Simulation summary

PBEsol gives a Ge-on-Ga substitution (Ge_{Ga}) (site 4 of 4) in Ga₄AlAsSb₄ [R3m] (8.33% Ge) a density of states within about 0.4 eV of the Fermi level of 0.151 states/eV per atom.